DFT results

Calculations on a substitutional Se impurity at the Te site (next to 4 Cd) in ordered Cd0.75Hg0.25Te [Amm2, No. 38] (1 in every 16 substituted) with PET-OMat-S+D3(BJ) (machine-learned potential) yield a ΔE_sub of -0.33 eV. Calculations on a neutral O monovacancy (3-fold site) in VNbO4 [C2/c, No. 15] (24-atom simulation cell, with respect to the elemental phases) with HSE06 yield a defect formation enthalpy ΔH_f of 4.22 eV. With HISS, we obtain for a substitutional W impurity at the Ta site in TiSi3TaC5 [P3m1, No. 156] (1 in every 4 substituted) an average DOS within approximately ±0.4 eV of the Fermi level of 0.123 states/eV per atom. With HSE06, we obtain for a substitutional P impurity at the N site in TiMoCN [P63mc, No. 186] (1 in every 8 substituted) an average DOS within approximately ±0.4 eV of the Fermi level of 0.248 states/eV per atom, a spin polarization around the Fermi energy of 18.30 %, a total spin magnetic moment of the cell of 8.904 μ_B and a maximum spin magnetic moment on a single atom of 0.544 μ_B. Calculations on Y2NO [R-3m] with MS-PBEl yield an average DOS within approximately ±0.4 eV of the Fermi level of 0.242 states/eV per atom. With r2SCAN, we obtain for a neutral Ar interstitial in Sr2Ag3GaAl4 [P-4m2] (30-atom cell, from the pure elements) a defect formation enthalpy ΔH_f of 4.05 eV. Calculations on a Sc6O5(010) slab [C2/m, No. 12] (14.1 Å thin film) with r2SCAN yield a theoretical bandgap energy of 0.00 eV. Calculations on a substitutional Pb impurity at the Nb site in niobium monoxide (NbO) [Pm-3m, No. 221] (1 in every 12 substituted) with r2SCAN yield a unit-cell parameter a of 4.270 angstrom, an avg. dopant–NN distance (4 neighbors) of 2.328 angstrom and a relative change in volume per atom of 3.754 %.